When a Be substitutional on Si adjacent to a Sc substitutional on Si (BeSi–ScSi) in 4H-SiC (4H polytype, charge 0, spin 1/2, on the quasi-cubic site of Si and the quasi-cubic site of Si, about C1 symmetry, nucleus: Si with 4 C at 1.85 to 1.90 Å, 4.01 Å from the atom with the most spin, mean of 2 alike) is calculated with HSE, the net spin on the atom (in its Voronoi cell) is 0.007 electrons, the net s spin on the atom (in its PAW sphere) is 0.002 electrons and the net p spin on the atom (in its PAW sphere) is 0.004 electrons. When the reaction Si-O + NH3 → Si-NH2 + H-O of one molecule with one Si-O bond in amorphous phase of CaMgSi2O6 (avg. over 3 typical bond sites) is calculated with r2SCAN+rVV10 (remark: barely checked against measurements; a learned potential made the glass; probably about 0.2 eV too low, to judge by coupled cluster on molecules; the search is unsure in glasses with a metal; includes the molecule's move from another atom, where it may react more easily), the activation barrier (from the molecule's lowest state beside the bond) is 1.00 eV. When a free-standing (112) film of 7 cation layers cut from tetragonal (P42/nmc) Hf0.5Zr0.5O2 (indexed on a 3.6 × 3.6 × 5.2 Å cell, Hf and Zr in alternate planes, bare) is calculated with HSE06 on r2SCAN+rVV10 geometries (remark: not checked against measurements; it may have no barrier to the lower form; only metastable), the surface energy (mean of both faces) is 1.5 J/m2 and the magnitude of the difference between its faces' vacuum levels is 0.14 eV. When CH2C(CH2)NC on SiCl-precovered (8.6 nm⁻²) Ni-terminated δ-Ni2Si(100), b<a<c (supercell area of 1.05 nm²) is calculated with rev-vdW-DF2 (remark: the layer has a lower arrangement that the search missed), the longest C-N bond length within the adsorbate is 1.40 Å, the C-C bond length within the adsorbate is 1.39 Å and the C-H bond length within the adsorbate is 1.09 Å.